DFT results

When an Al atom (bonded to 3 C, and to O of the surface) of intact adsorbed AlMe3 on α-quartz SiO2(0001) with a geminal silanol density of 9.7 nm⁻² (surface concentration Γ = 0.70 nm⁻²) is calculated with r2SCAN+rVV10, the shortest Al-C bond distance is 1.96 Å, the largest bonded Al–C distance is 2.00 Å, the adsorbate–surface Al–O bond length is 2.00 Å and the vertical position with respect to the top non-H surface atom prior to adsorption is 1.8 Å.